compound & symmetry & system & method & remark & volume [Å³ per atom] \\
\hline
β-Ge3N4 & P63/m & +1% biaxial strain in the (0001) plane & PET-OMAD-S (machine-learned potential) & - & 12.6 \\
BaCaTi2O6 & Pmm2 & - & MACE-MPA-0+D3(BJ) (machine-learned potential) & doubtful: it relaxed to a cell whose proportions differ from the given one's by over 8% & 12.4 \\
AuGaSb & P4/nmm & - & r²SCAN+rVV10 & - & 23.2 \\
Mo$_3$Ta & Pm$\bar{3}$n & - & GGA-PBEsol & - & 16.2 \\